DFT results

r2SCANh run on LaNb2O6 [Pmma] finished: calculated VBM–CBM gap = 0.00 eV
r²SCAN run on Sc₃V₂Si₃ (scandium vanadium silicide) [P6₃/mcm] finished: bulk elastic modulus = 101 GPa
the study of adsorption in HSE06+D4 (starting from r2SCAN's structures) run on CeTh₇O₁₆ (cerium thorium oxide) [Fm-3m], (111) surface plane (remark: on one of two sides that nearly tie) finished: adsorption energy E_ads of H₂O calculated using HSE06 with the D4 dispersion correction = -0.74 eV
r2SCAN+rVV10 run on CaPbS2 [R-3m] finished: net spin moment = 0.00 μB per atom
HSE run on MoSeCl [F-43m] finished: calculated minimum vertical gap between the valence and conduction bands = 1.70 eV, calculated electronic band gap E_g with SOC included = 1.63 eV
r²SCAN run on intermetallic Hf₂Zr₄Ru₅Pt₂ [I4/mmm] finished: bulk elastic modulus = 195 GPa
r²SCAN run on Sc₄AlN₃ (scandium aluminum nitride) [Pmmn], (001) surface plane finished: γ_surf = 1.29 J/m^2
r²SCAN run on LuCoSi (lutetium cobalt silicide) [P4/nmm] finished: maximum atomic magnetic moment μ_max = 0.49 Bohr magnetons, μ_0M = 0.00 T, absolute DOS spin polarization at E_F = 0.00 %, magnetic energy difference ΔE = E_other − E_FM (lowest-energy other order) = -6 meV per magnetic atom
HSEsol run on PbCu16Be7Ge7SiTe32 [P1] finished: density = 6.05 g/cm^3, decomposition energy (negative if stable) = 22 meV per atom
r²SCAN run on HfTi₂Nb₂Sn₂B₈ [P-6m2] finished: average surface energy of the equilibrium crystal shape = 0.58 J/m^2, proportion of the equilibrium particle surface occupied by the dominant facet type = 83 %, Wulff shape flatness = 9.01, elongation of the equilibrium crystal habit = 1, sphericity of the Wulff shape = 0.46
r²SCAN run on BaRuO₃ (barium ruthenium oxide) [Cmcm] finished: G-modulus = 73 GPa, tensile modulus = 187 GPa
r²SCAN run on NaLi₅Nb₂Si₈O₂₄ [P1] finished: density = 3.14 g/cm^3, decomposition energy (negative if stable) = 25 meV per atom, E_coh per atom = 6.03 eV/atom
r²SCAN run on Li₄Ca₄Si₂S₅ [P-3m1] finished: E_f = -1.66 eV/atom
r2SCAN+D4 run on H₂Si₂O₃ [R-3m] finished: E_f = -1.94 eV/atom
r²SCAN run on LaAuAl6 [P4/mmm] finished: mean formation energy of a set of vacancies = 0.77 eV
DD-RSH-CAM with spin-orbit coupling run on CsNbOF4 [C2] finished: calculated VBM–CBM gap = 9.21 eV
HSE run on Ga₃AlO₆ (gallium aluminum oxide) [P-1] finished: net spin moment = 0.00 μB per atom
r²SCAN run on TaRu2 [Immm] finished: net spin moment = 0.00 μB per atom
OFR2 run on intermetallic VNi [P4/mmm] finished: net spin moment = 0.00 μB per atom
r2SCAN+D4 run on (C16H17ONTe)(C16H17O2N) [P1], (100) surface finished: γ_surf = 0.11 J/m^2
r²SCAN run on SnB₆ (tin boride) [R-3m] finished: G-modulus = 57 GPa, tensile modulus = 146 GPa
r²SCAN run on Na4Hf3Ti9N16 [Pm] finished: density = 6.12 g/cm^3, decomposition energy (negative if stable) = 31 meV per atom, E_coh per atom = 6.07 eV/atom, density of states at the Fermi level = 0.12 per eV per atom
HSE run on RaBON [R-3c] finished: calculated VBM–CBM gap = 3.55 eV
the study of a defect (r2SCAN, against HSE06's band edges) run on zinc-blende BeTe, H interstitial defect (Hᵢ) finished: energy of formation of the defect with the Fermi energy at the gap centre, in the growth limit that favours it = 1.95 eV
r2SCAN+U run on LiCa₇Fe₈Te₈O₄₈ [P1] (remark: the magnetic order is undecided) finished: maximum atomic magnetic moment μ_max = 3.39 Bohr magnetons, μ_0M = 0.40 T, magnetic energy difference ΔE = E_other − E_FM (lowest-energy other order) = 0.0 meV per magnetic atom
r2SCAN+rVV10 run on CrC₁₆S₇F₄₈ [Cm] finished: E_f = -1.20 eV/atom
r²SCAN run on InAlO₃ (indium aluminum oxide) [C2/m] finished: density = 5.35 g/cm^3, decomposition energy (negative if stable) = 37 meV per atom, E_coh per atom = 5.45 eV/atom
r2SCAN+rVV10 run on Li3CdAsSe [R-3m], (0001) surface finished: ionisation energy = 3.43 eV
rev-vdW-DF2 run on SmBr₂F [R3m] finished: density = 5.47 g/cm^3, decomposition energy (negative if stable) = -11 meV per atom
r²SCAN run on YMnGe (yttrium manganese germanide) [P4/nmm], (001) surface plane, slab: large finished: r²SCAN adsorption energy of H = -0.68 eV, r²SCAN adsorption energy of N = -1.00 eV, r²SCAN adsorption energy difference ΔE_H* − ΔE_N* = 0.31 eV
r²SCAN run on B2 LuIr [Pm-3m], elements: metals finished: lowest formation energy of an A_B + B_A antisite defect pair = 4.97 eV
r²SCAN run on intermetallic NaTaPd₆ [Pmmn] finished: density = 11.23 g/cm^3, decomposition energy (negative if stable) = 70 meV per atom, E_coh per atom = 4.48 eV/atom, density of states at the Fermi level = 0.62 per eV per atom